Relaxed structures from a DFT study of one Na atom on free-standing graphene with a single C vacancy, at 4% biaxial tension

They can include metastable forms and reference structures, such as a clean host or a free molecule. Learned potentials proposed many of the starting structures, and made any amorphous part.

A slab (C71Na, net moment 1 μB), relaxed in r2SCAN+rVV10:
72
Lattice="15.3176 0 0 -7.6588 13.2655 0 0 0 14" pbc="T T F"
C 2.574 0.007 6.028
C 5.119 0.004 6.044
C 7.656 0 6.043
C 2.575 1.498 6.03
C 5.117 1.478 6.039
C 7.661 1.473 6.041
C 10.208 1.471 6.038
C 12.761 1.475 6.044
C -1.275 2.247 6.048
C 3.837 2.219 6.036
C 6.387 2.213 6.041
C 8.938 2.21 6.039
C 11.495 2.206 6.038
C 1.302 2.273 6.046
C -1.282 3.725 6.043
C 1.296 3.74 6.045
C 3.839 3.699 6.04
C 6.388 3.686 6.04
C 8.937 3.683 6.039
C 11.488 3.689 6.038
C -2.56 4.44 6.039
C 5.111 4.424 6.04
C 7.662 4.419 6.039
C 10.213 4.419 6.038
C 0.003 4.452 6.044
C 2.568 4.451 6.041
C -2.556 5.907 6.04
C -0.001 5.917 6.042
C 2.556 5.911 6.041
C 5.106 5.895 6.04
C 7.66 5.889 6.038
C 10.213 5.893 6.039
C -3.831 6.634 6.041
C -1.28 6.644 6.042
C 1.274 6.644 6.042
C 3.828 6.632 6.041
C 6.382 6.626 6.039
C 8.935 6.627 6.038
C -3.828 8.103 6.043
C -1.28 8.112 6.044
C 1.269 8.11 6.042
C 3.817 8.095 6.04
C 6.375 8.09 6.037
C 8.936 8.093 6.037
C -2.554 8.844 6.044
C -0.006 8.846 6.044
C 2.541 8.838 6.041
C 5.088 8.815 6.039
C 7.655 8.832 6.033
C 10.214 8.829 6.042
C -5.091 10.296 6.043
C -2.549 10.314 6.044
C -0.007 10.317 6.044
C 2.533 10.307 6.041
C 5.067 10.271 6.043
C 7.648 10.285 6.028
C -3.822 11.05 6.044
C 3.804 11.035 6.043
C 6.341 11 6.045
C 8.939 11.031 6.027
C -1.279 11.054 6.045
C 1.264 11.05 6.042
C -6.24 12.445 6.024
C -3.804 12.525 6.045
C -1.273 12.527 6.044
C 1.264 12.524 6.041
C 3.791 12.512 6.042
C 5.074 13.245 6.048
C 2.533 13.261 6.039
C 0.029 1.682 6.097
C 6.216 12.398 6.098
Na 15.29 0.017 7.976
